DFT results

Compound; Symmetry; Functional; Electron effective mass [electron masses]
monoclinic Hf3O3N2; Cm, monoclinic; r2SCAN; 1.10